Simulation summary

LDA run on Si3N4 (silicon nitride), (0001) thin film, ≈7 Å thick, N → Sb substitution at the outermost N sites finished: valence band maximum below the vacuum level = 5.50 eV
PBE run on ZnGeCSe (R3m), (11-20) surface, 5.3 Å film finished: valence band maximum below the vacuum level = 4.65 eV
optB86b-vdW run on HfO2 (hafnium oxide) (No. 29), (100) surface plane, 5.2-Å-thick slab finished: valence band maximum below the vacuum level = 7.56 eV
PBE run on hexagonal germanium dioxide, (0001) surface plane, 5.8-Å-thick slab finished: valence band maximum below the vacuum level = 8.18 eV
RPBE+D3 run on HgCdS2, (11-20) thin film, slab thickness ca. 8 Å, Miller indices {110} in the underlying cubic lattice, Se substitution at the outermost S positions finished: valence band maximum below the vacuum level = 5.46 eV
LDA run on BiSbSe3 (No. 160), 2D sheet, 2 layers thick finished: valence band maximum below the vacuum level = 5.55 eV
PBEsol run on AlIn2NAs2 (No. 44), (100) surface plane, 5.8-Å-thick slab finished: valence band maximum below the vacuum level = 4.71 eV
PBE run on GaAl3PAs3 (R3m), (11-20) surface, 6.0 Å film finished: valence band maximum below the vacuum level = 5.35 eV
PBE+D3(BJ) run on PbSn3O4, neutral lead vacancy in a sheet, 32-atom supercell (remark: doubtful) finished: valence band maximum below the vacuum level = 5.04 eV
PBE run on PdSeO3 (palladium selenite), 2D sheet finished: valence band maximum below the vacuum level = 5.43 eV
r²SCAN+D3(BJ) run on SnGeBi4Se8 (No. 8), 2D sheet, 1-layer-thick film (remark: doubtful) finished: valence band maximum below the vacuum level = 5.79 eV
r²SCAN run on Al4GeO8 (C2/m), (001) surface, 22.8 Å film finished: valence band maximum below the vacuum level = 6.92 eV
PBEsol run on altaite (lead telluride), (001) surface plane, 12.9-Å-thick slab finished: valence band maximum below the vacuum level = 4.61 eV [measured: PbTe (Fm-3m): ionisation energy = 5 eV (photoemission threshold)]
PBE+D3(BJ) run on SnSSe (No. 186), 2D sheet, 4 layers thick (remark: doubtful) finished: valence band maximum below the vacuum level = 6.34 eV
optB88-vdW run on diamond cubic silicon, (001) surface plane, 5.5-Å-thick slab passivated with hydrogen finished: valence band maximum below the vacuum level = 5.59 eV
PBE+U run on rutile vanadium dioxide, (001) surface plane, 5.7-Å-thick slab finished: valence band maximum below the vacuum level = 6.17 eV
LDA run on CdCl2 (R-3m), sheet, 1 layer finished: valence band maximum below the vacuum level = 8.17 eV
rev-vdW-DF2 run on GeSb2S2Te2 (No. 160), 2D sheet, 1-layer-thick film (remark: doubtful) finished: valence band maximum below the vacuum level = 4.56 eV
HSE06 run on SiSn (No. 51), (001) surface plane, 6.1-Å-thick slab passivated with hydrogen finished: valence band maximum below the vacuum level = 5.41 eV
HSE06 run on InGaSb2 (P3m1), (11-20) surface, 4.5 Å film finished: valence band maximum below the vacuum level = 5.45 eV
HSE06@PBE run on Sn4S7Se (Cm), sheet, 2 layers (remark: doubtful) finished: valence band maximum below the vacuum level = 6.92 eV
PBE run on double perovskite strontium magnesium tungstate (No. 87), (100) surface plane, 11.1-Å-thick slab finished: valence band maximum below the vacuum level = 5.46 eV
PBEsol run on CuPt-ordered GaInP2 (No. 160), (11-20) surface plane, 8.0-Å-thick slab finished: valence band maximum below the vacuum level = 5.31 eV
HSE06@PBE run on CaI2 (Pnnm), (001) surface, 6.8 Å film finished: valence band maximum below the vacuum level = 6.50 eV